Calculated properties

r²SCAN molecular dynamics gives one impact of a neutral 75 eV Ar atom on Si(100)-(2×1), with one Br on each dimer atom (incident along the normal, aimed at a point 0.1 Å from the highest atom, which is Br, on a line that passes 0.10 Å from Br 2.1 Å above the top and 0.70 Å from Si at the top, slab at 0 K, depths below the host's highest atom, negative above it) (remark: the slab is thin for this impact; one trajectory, not a mean) a depth z of the projectile 25 fs into the simulation of -3.53 Å, a depth z of the projectile 33.2 fs into the simulation of -4.10 Å and a depth z of the projectile 42.1 fs into the simulation of -4.73 Å. r²SCAN molecular dynamics gives one impact of a neutral 25 eV Kr atom on monolayer of WSe2 (incident along the normal, aimed at a point 0.1 Å from the highest W atom, on a line that passes 1.84 Å from Se at the top and 1.87 Å from Se at the top, slab at 0 K, depths below the host's highest atom, negative above it) (remark: one trajectory, not a mean) a depth z of the projectile 78.8 fs into the simulation of -0.49 Å, a depth z of the projectile 114.7 fs into the simulation of -1.20 Å, a depth z of the projectile 141.5 fs into the simulation of -1.86 Å, a depth z of the projectile 164.7 fs into the simulation of -2.51 Å and a depth z of the projectile 186.3 fs into the simulation of -3.17 Å.